Crystal & System & Functional & Remark & Distance between the attacked Al and the leaving O [Å] & r(Al_attacked–H_mol) for the molecule's attacking atom [Å] & H(attacking)–H(transferred) distance [Å] & Distance between the leaving O and the transferred H [Å] \\
\hline
amorphous HfAl2O5 network & reaction Al-O + H2 → Al-H + H-O of one molecule with one Al-O bond, once the molecule has reacted with one 1.66 Å bond between the attacked Al (bonded to 4 O) and the leaving O (bonded to 2 Al, bond angle 139°), selected for its low transition state & r2SCAN+rVV10 & a learned potential made the glass; other bonds change too; the attacked bond doesn't fully break & 1.78 & 1.88 & 2.29 & 1.02 \\